Calculations on F on N's site with added H near the interface of Si3N4 on the polar faces of GaN (6.1 Å into the GaN from interface 1, the Ga face, (0001), of GaN against Si3N4) with HSE06 (remark: one site in one model; shallow levels aren't counted) yield a charge state with minimum formation energy at the GaN VBM of 3 e and a thermodynamically stable charge state at EF = E_CBM in GaN of 1 e.